| formula | symmetry | functional | remark | net magnetization [Bohr magnetons per atom] |
|---|---|---|---|---|
| BaFe(SO4)2 | P-1 | r2SCAN+U | the magnetic order is undecided | 0.00 |
| ABW-type LiZnAsO4·H2O | - | r2SCANh | - | 0.00 |
| Ga4SnSb2Se | I-4 | r2SCAN+rVV10 | - | 0.00 |
| SrZnSn | P63/mmc | DFT-r2SCAN | - | 0.00 |
| Ca7 N2 Pb3 | Cmmm | DFT-r2SCAN | - | 0.00 |
| Ba1 O6 Sb1 Sm1 Sr1 | F-43m | DFT-r2SCAN | 4f moments left out | 0.00 |
| wurtzstannite CZGS | - | r2SCAN+rVV10 | - | 0.00 |
| Sc2AlSi | Amm2 | DFT-r2SCAN | - | 0.00 |
| N5 Sc4 Ta1 | P63/mmc | DFT-r2SCAN | - | 0.00 |
| B1 Mo1 W1 | Fmmm | DFT-PBEsol | - | 0.00 |
| MgGa2Te2Se2 | C2 | DFT-HSE06 | - | 0.00 |
| Co1 Ni1 V6 | Pm-3 | DFT-r2SCAN | - | 0.00 |